DFT results

| Compound | System | Functional | Remark | Isotropic ¹³⁹La hyperfine coupling a [MHz] | Axial ¹³⁹La hyperfine coupling b (A∥ = a + 2b) [MHz] |
|---|---|---|---|---|---|
| hexagonal lanthanum sesquioxide | nearest-neighbor V_O–Y_La pair, charge -1, spin 1/2, on the O site with 6 La at a mean 2.73 Å, about C1 symmetry, nucleus: La with 7 O at 2.31 to 2.76 Å, 3.96 Å from the atom with the most spin | PBEsol on HSE06 geometries | this charge is never the stable one; the defect's images may have set the spin's place; the isotropic part lacks core polarization | 15.0 | 0.31 |